Simulation summary

According to r2SCAN+rVV10//rev-vdW-DF2, CCCC* decomposition to 2 C2* over Si-terminated IrSi(011) in the b < a < c axis convention (remark: not checked against measurements) has a surface reaction energy ΔE, each adsorbate in its own cell of 0.49 eV.